L12 Cu3Pt (+3% strain applied along the [110] axis) was studied in r2SCAN-L, where its computed electronic band gap equals 0.00 eV. Experiment gives unstrained Cu3Pt (ordered L1_2, Pm-3m) a band gap of 0 eV (metallic, no gap).

Al3As8Ga3In2 (P3m1) (ordered, space group P3m1, 20% unlike pairs) was studied in hybrid DFT (HSE06), where its computed electronic band gap equals 1.15 eV.

Within DFT (r2SCAN), CHf4O (I41md) is found to have a density of states N(E) averaged over approximately E_F ± 0.4 eV of 0.377 states/eV per atom.

Within DFT (PBEsol), FeCu12In3 (P4/mmm) (+4.5% uniaxial strain along [100]) is found to have a density of states N(E) averaged over approximately E_F ± 0.4 eV of 0.431 states/eV per atom, a spin polarization around the Fermi energy of -31.75 %, a highest spin magnetic moment among all atomic sites of 2.629 μB and a uniaxial tensile stress (negative in compression) of 2.296 GPa.

Within optB86b-vdW, C2H3InClN (P21/m) (under an applied pressure of 0.5 GPa) is found to have a computed electronic band gap of 0.40 eV.

Cu2PdZn2 (R-3m) (lattice parameters set to PdAu2Zn2 values) was studied in r2SCAN+SOC, where its density of states N(E) averaged over approximately E_F ± 0.2 eV equals 0.264 states/eV per atom.

MnFe2CoNi (Fmm2) (-1% uniaxial strain along [010]) was studied in DFT (PBEsol), where its net magnetization equals 1.46 μ_B/atom.

AuInNi (Imma) (+1.6% strain applied along the [010] axis) was studied in WC, where its density of states N(E) averaged over approximately E_F ± 0.2 eV equals 0.460 states/eV per atom, its elastic strain energy equals 0.850 meV/atom and its uniaxial tensile stress (negative in compression) equals 1.108 GPa.